First-principles data

rhombohedral Sn$_{8}$In$_{3}$Ir$_{9}$K$_{3}$ (R32) by r2SCAN meta-GGA → average surface energy of the equilibrium crystal shape 0.26 J/m^2, percentage of total facet area from the dominant form in the equilibrium morphology 75 %, elongation of the Wulff polyhedron 1
rhombohedral WAc$_{6}$O$_{12}$ (R$\bar{3}$) by r2SCAN meta-GGA → average surface energy of the equilibrium crystal shape 0.67 J/m^2, percentage of total facet area from the dominant form in the equilibrium morphology 69 %, particle flatness (Wulff model) 1, elongation of the Wulff polyhedron 1.07, sphericity of the Wulff shape 0.87, 5 nm particle formation energy -3.329 eV atom⁻¹
Cs2TiTe3 (C2/m) by r²SCAN+rVV10 → average surface energy of the equilibrium crystal shape 0.20 J/m^2, percentage of total facet area from the dominant form in the equilibrium morphology 36 %, particle flatness (Wulff model) 1.12, elongation of the Wulff polyhedron 1.34, sphericity of the Wulff shape 0.89, 5 nm particle formation energy -1.053 eV atom⁻¹
trigonal SnHf$_{3}$NaB$_{5}$ (P$\bar{3}$m1) by r2SCAN meta-GGA → average surface energy of the equilibrium crystal shape 0.75 J/m^2, percentage of total facet area from the dominant form in the equilibrium morphology 77 %, elongation of the Wulff polyhedron 1
SnB4O7 (P2/c) by r2SCAN meta-GGA → average surface energy of the equilibrium crystal shape 0.25 J/m^2, percentage of total facet area from the dominant form in the equilibrium morphology 49 %, particle flatness (Wulff model) 2.53, elongation of the Wulff polyhedron 1.13, sphericity of the Wulff shape 0.76, 5 nm particle formation energy -2.293 eV atom⁻¹
Pb2TiO4 (P42/mbc) by r²SCAN+U → average surface energy of the equilibrium crystal shape 0.45 J/m^2, percentage of total facet area from the dominant form in the equilibrium morphology 35 %, particle flatness (Wulff model) 1, elongation of the Wulff polyhedron 1.58, sphericity of the Wulff shape 0.91, 5 nm particle formation energy -2.126 eV atom⁻¹
orthorhombic InNi$_{2}$La$_{2}$ (Cmmm) by r2SCAN meta-GGA → average surface energy of the equilibrium crystal shape 0.94 J/m^2, percentage of total facet area from the dominant form in the equilibrium morphology 30 %, particle flatness (Wulff model) 1.03, elongation of the Wulff polyhedron 1.07, sphericity of the Wulff shape 0.94, 5 nm particle formation energy -0.279 eV atom⁻¹
tetragonal Ti$_{2}$YCsO$_{6}$ (P4/mmm) by r²SCAN+rVV10 → average surface energy of the equilibrium crystal shape 0.69 J/m^2, percentage of total facet area from the dominant form in the equilibrium morphology 53 %, particle flatness (Wulff model) 2.1, elongation of the Wulff polyhedron 1, sphericity of the Wulff shape 0.84, 5 nm particle formation energy -3.269 eV atom⁻¹
Rb2TeSe3 (P21/c) by r²SCAN+rVV10 → average surface energy of the equilibrium crystal shape 0.23 J/m^2, percentage of total facet area from the dominant form in the equilibrium morphology 28 %, particle flatness (Wulff model) 1.02, elongation of the Wulff polyhedron 1.3, sphericity of the Wulff shape 0.92, 5 nm particle formation energy -0.759 eV atom⁻¹
KLi3Si4O10 (C2/m) by r²SCAN+rVV10 → average surface energy of the equilibrium crystal shape 0.73 J/m^2, percentage of total facet area from the dominant form in the equilibrium morphology 58 %, particle flatness (Wulff model) 2.91, elongation of the Wulff polyhedron 1.09, sphericity of the Wulff shape 0.74, 5 nm particle formation energy -2.746 eV atom⁻¹
hexagonal Ta$_{14}$CsSi$_{14}$N$_{35}$ (P$\bar{6}$) by r2SCAN meta-GGA → average surface energy of the equilibrium crystal shape 0.33 J/m^2, percentage of total facet area from the dominant form in the equilibrium morphology 90 %, particle flatness (Wulff model) 16.71, elongation of the Wulff polyhedron 1, sphericity of the Wulff shape 0.33
tetragonal Ti$_{2}$HfO$_{6}$ (I4$_{1}$/amd) by r²SCAN+rVV10 → average surface energy of the equilibrium crystal shape 0.93 J/m^2, percentage of total facet area from the dominant form in the equilibrium morphology 92 %, particle flatness (Wulff model) 1, elongation of the Wulff polyhedron 1.41, sphericity of the Wulff shape 0.85, 5 nm particle formation energy -3.392 eV atom⁻¹
orthorhombic tantalum diselenide (Pmma) by r²SCAN+D4 → average surface energy of the equilibrium crystal shape 0.28 J/m^2, percentage of total facet area from the dominant form in the equilibrium morphology 51 %, particle flatness (Wulff model) 1.62, elongation of the Wulff polyhedron 2.22, sphericity of the Wulff shape 0.73, 5 nm particle formation energy -0.828 eV atom⁻¹
rhombohedral Hf$_{12}$Cs$_{3}$N$_{16}$ (R$\bar{3}$m) by r²SCAN+rVV10 → average surface energy of the equilibrium crystal shape 0.88 J/m^2, percentage of total facet area from the dominant form in the equilibrium morphology 57 %, particle flatness (Wulff model) 3.87, elongation of the Wulff polyhedron 1, sphericity of the Wulff shape 0.68, 5 nm particle formation energy -1.599 eV atom⁻¹
trigonal Hg$_{2}$Ti$_{3}$B$_{4}$ (P$\bar{3}$m1) by r²SCAN+rVV10 → average surface energy of the equilibrium crystal shape 1.91 J/m^2, percentage of total facet area from the dominant form in the equilibrium morphology 41 %, particle flatness (Wulff model) 1.87, elongation of the Wulff polyhedron 1, sphericity of the Wulff shape 0.87, 5 nm particle formation energy -0.579 eV atom⁻¹
trigonal Hg$_{2}$Zr$_{4}$C$_{3}$ (P$\bar{3}$m1) by r2SCAN meta-GGA → average surface energy of the equilibrium crystal shape 1.31 J/m^2, percentage of total facet area from the dominant form in the equilibrium morphology 47 %, particle flatness (Wulff model) 1.59, elongation of the Wulff polyhedron 1, sphericity of the Wulff shape 0.83, 5 nm particle formation energy -0.606 eV atom⁻¹
monoclinic TaAsO$_{4}$ (P2$_{1}$/c) by r2SCAN meta-GGA → average surface energy of the equilibrium crystal shape 0.29 J/m^2, percentage of total facet area from the dominant form in the equilibrium morphology 61 %, particle flatness (Wulff model) 2.9, elongation of the Wulff polyhedron 1.44, sphericity of the Wulff shape 0.68, 5 nm particle formation energy -2.256 eV atom⁻¹
rhombohedral RbSbO$_{3}$ (R$\bar{3}$) by r²SCAN+rVV10 → average surface energy of the equilibrium crystal shape 0.51 J/m^2, percentage of total facet area from the dominant form in the equilibrium morphology 41 %, particle flatness (Wulff model) 2.12, elongation of the Wulff polyhedron 1, sphericity of the Wulff shape 0.85, 5 nm particle formation energy -1.727 eV atom⁻¹
monoclinic Ta$_{2}$SnO$_{6}$ (C2/c) by r2SCAN meta-GGA → average surface energy of the equilibrium crystal shape 0.70 J/m^2, percentage of total facet area from the dominant form in the equilibrium morphology 42 %, particle flatness (Wulff model) 1.63, elongation of the Wulff polyhedron 1.04, sphericity of the Wulff shape 0.86, 5 nm particle formation energy -2.665 eV atom⁻¹
α-lead dioxide (Pbcn) by r2SCAN meta-GGA (remark: with most of the surface rearranged) → average surface energy of the equilibrium crystal shape 0.92 J/m^2, percentage of total facet area from the dominant form in the equilibrium morphology 38 %, particle flatness (Wulff model) 1.14, elongation of the Wulff polyhedron 1.12, sphericity of the Wulff shape 0.92, 5 nm particle formation energy -0.860 eV atom⁻¹
orthorhombic AuBaC$_{6}$ (Pmm2) by r²SCAN+rVV10 → average surface energy of the equilibrium crystal shape 0.67 J/m^2, percentage of total facet area from the dominant form in the equilibrium morphology 75 %, particle flatness (Wulff model) 7.29, elongation of the Wulff polyhedron 1.08, sphericity of the Wulff shape 0.51, 5 nm particle formation energy -0.045 eV atom⁻¹
tetragonal Ru$_{4}$DyCsGe$_{2}$As$_{2}$ (P4/mmm) by r2SCAN meta-GGA → average surface energy of the equilibrium crystal shape 0.68 J/m^2, percentage of total facet area from the dominant form in the equilibrium morphology 66 %, particle flatness (Wulff model) 3.99, elongation of the Wulff polyhedron 1, sphericity of the Wulff shape 0.69, 5 nm particle formation energy -0.463 eV atom⁻¹
orthorhombic indium sulfide (Pbcn) by r²SCAN+rVV10 (remark: with most of the surface rearranged) → average surface energy of the equilibrium crystal shape 0.62 J/m^2, percentage of total facet area from the dominant form in the equilibrium morphology 35 %, particle flatness (Wulff model) 1.12, elongation of the Wulff polyhedron 1.04, sphericity of the Wulff shape 0.95, 5 nm particle formation energy -0.641 eV atom⁻¹
orthorhombic GaBi$_{3}$O$_{6}$ (Cmc2$_{1}$) by r²SCAN+rVV10 → average surface energy of the equilibrium crystal shape 0.62 J/m^2